r²SCAN predicts that the potassium tin oxide K2Sn2O3 (I2_13, No. 199) has a gravimetric Li capacity (1.5 V lower cut-off) of 0 mAh/g.